{"formula": "rutile GeO2", "case": "Zn(Ge) center, charge +1, spin 3/2, about C2h symmetry, nucleus: O with 2 Ge at 1.84 to 1.89 Å and 1 Zn at 1.95 Å, 2.53 Å from the atom with the most spin, mean of 2 alike", "xc": "PBEsol on HSE06 geometries", "remark": "another electronic state than HSE06's; not a gapped ground state in this method", "¹⁷O A_iso [MHz]": -6.97, "anisotropic part b of the ¹⁷O hyperfine interaction (A∥ = a_iso + 2b) [MHz]": -6.33, "¹⁷O CQ [MHz]": 7.62, "local spin population from Voronoi analysis [electrons]": 0.171}
{"formula": "monoclinic O2Zr", "sg": "P21/c, #14", "case": "Cr(Zr) center, charge -2, spin 2, about C1 symmetry, nucleus: O with 3 Zr at 2.07 to 2.16 Å, 2.78 Å from the atom with the most spin", "xc": "hybrid DFT (HSE06)", "¹⁷O A_iso [MHz]": -4.35, "anisotropic part b of the ¹⁷O hyperfine interaction (A∥ = a_iso + 2b) [MHz]": -0.72, "¹⁷O CQ [MHz]": -0.66, "quadrupolar asymmetry parameter ηQ": 0.68, "local spin population from Voronoi analysis [electrons]": 0.021, "s contribution to the site's PAW-sphere spin magnetisation [electrons]": 0.002}
{"formula": "beta-Ga2O3", "sg": "C2/m, #12", "case": "Mg(Ga)–Zn(Ga) pair, charge -1, spin 1/2, on the Ga site with 4 O at a mean 1.84 Å and the Ga site with 6 O at a mean 2.00 Å, about C1 symmetry, nucleus: O with 3 Ga at 1.86 to 1.99 Å, 2.53 Å from the atom with the most spin", "xc": "PBEsol on HSE06 geometries", "¹⁷O A_iso [MHz]": -20.3, "anisotropic part b of the ¹⁷O hyperfine interaction (A∥ = a_iso + 2b) [MHz]": -26.0, "¹⁷O CQ [MHz]": 3.04, "local spin population from Voronoi analysis [electrons]": 0.162}
{"formula": "ZrSiO4", "sg": "I41/amd", "case": "Al on Si's site next to Y on Zr's site, charge -1, spin 1/2, about Cs symmetry, nucleus: O with 1 Al at 1.80 Å, 1 Zr at 2.28 Å and 1 Y at 2.30 Å, with the most spin", "xc": "r²SCAN on HSE06 geometries", "remark": "in a test radical the isotropic part was over 25% off the all-electron value", "¹⁷O A_iso [MHz]": -85.2, "anisotropic part b of the ¹⁷O hyperfine interaction (A∥ = a_iso + 2b) [MHz]": -112}
{"formula": "anatase (O2Ti)", "case": "vanadium replacing titanium, charge 0, spin 1/2, about Cs symmetry, nucleus: O with 2 Ti at 1.91 to 1.97 Å and 1 V at 1.95 Å, 1.95 Å from the atom with the most spin, mean of 2 alike", "xc": "r²SCAN on HSE06 geometries", "remark": "in a test radical the isotropic part was over 25% off the all-electron value", "¹⁷O A_iso [MHz]": -0.70, "anisotropic part b of the ¹⁷O hyperfine interaction (A∥ = a_iso + 2b) [MHz]": -3.25}
{"formula": "GaN", "case": "Fe(Ga)–O(N) pair, charge +1, spin 5/2, about Cs symmetry, nucleus: O with 3 Ga at 2.02 to 2.04 Å and 1 Fe at 2.03 Å, part of the defect, 2.03 Å from the atom with the most spin", "xc": "DD-PBE0 on HSE06 geometries", "¹⁷O A_iso [MHz]": -10.1, "anisotropic part b of the ¹⁷O hyperfine interaction (A∥ = a_iso + 2b) [MHz]": -2.11, "¹⁷O CQ [MHz]": 1.18, "local spin population from Voronoi analysis [electrons]": 0.110}
{"formula": "cubic O3Y2", "case": "Hf(Y)–Zr(Y) pair, charge +1, spin 1/2, on the Y site with 6 O at a mean 2.28 Å and the Y site with 6 O at a mean 2.28 Å, about C1 symmetry, nucleus: O with 1 Zr at 2.13 Å and 3 Y at 2.26 to 2.33 Å, 2.13 Å from the atom with the most spin", "xc": "DD-PBE0 on HSE06 geometries", "¹⁷O A_iso [MHz]": -10.4, "anisotropic part b of the ¹⁷O hyperfine interaction (A∥ = a_iso + 2b) [MHz]": -5.46, "¹⁷O CQ [MHz]": -1.42, "local spin population from Voronoi analysis [electrons]": 0.084}
{"formula": "α-Al2O3", "sg": "R-3c, #167", "case": "F(O)–Ge(Al) pair, charge -1, spin 1/2, about C1 symmetry, nucleus: O with 3 Al at 1.77 to 1.87 Å, 2.72 Å from the atom with the most spin", "xc": "r²SCAN on HSE06 geometries", "remark": "this charge is never the stable one; in a test radical the isotropic part was over 25% off the all-electron value", "¹⁷O A_iso [MHz]": -42.5, "anisotropic part b of the ¹⁷O hyperfine interaction (A∥ = a_iso + 2b) [MHz]": -5.41}